According to Tersoff (force field), SiGe (space group R-3m) (+3% uniaxial strain along [11-20], other dimensions held) has a strain energy of 9.762 meV per atom and a longitudinal stress in uniaxial tension (+) or compression (−) of 4.819 GPa.

At the CHGNet 0.3.0 (machine-learned potential) level, Ba2FeWO6 (space group Fm-3m) (+2% biaxial strain in the (001) plane, other dimensions held) shows a strain energy of 7.191 meV per atom and a half-trace of the in-plane stress tensor (compression negative) of 3.948 GPa.

According to Tersoff (force field), Ge15Si (space group Pm) (-3% axial strain in the [010] direction) has a strain energy of 9.000 meV per atom and a longitudinal stress in uniaxial tension (+) or compression (−) of -4.236 GPa.

At the PET-OMat-S (machine-learned potential) level, ThAu2Al2 (space group P4/nmm) (under biaxial strain of -1.5% in the (110) plane) shows a strain energy of 4.892 meV per atom and a half-trace of the in-plane stress tensor (compression negative) of -2.591 GPa.

At the PET-OMat-S (machine-learned potential) level, AuTe2I (space group Pmma) ([010] axis strained by -2.4%, remaining dimensions unchanged) shows a strain energy of 5.124 meV per atom and a longitudinal stress in uniaxial tension (+) or compression (−) of -2.135 GPa.

According to MACE-MPA-0 (machine-learned potential), perovskite LaInO3 (+0.75% axial strain in the [010] direction) has a strain energy of 0.316 meV per atom and a longitudinal stress in uniaxial tension (+) or compression (−) of 0.928 GPa.

At the bond-order (force field) level, wurtzite CdSe (space group P63mc) (-3% uniaxial strain along [0001]) shows a strain energy of 5.145 meV per atom and a longitudinal stress in uniaxial tension (+) or compression (−) of -2.042 GPa.

At the PBE level, Ge5SiN8 (space group Pm) (sheared by +3.6% between the [010] and [001] axes) shows a strain energy of 3.573 meV per atom and a shear stress of 2.568 GPa.